{"formula": "Cu2GdP2", "sg": "P4/nmm", "xc": "PBE+U", "formation energy [eV per atom]": -0.62}
{"formula": "AgAl2Co", "sg": "P4/mmm", "xc": "GGA-PBE", "remark": "doubtful: it includes the strain energy of another functional's geometry", "formation energy [eV per atom]": -0.31}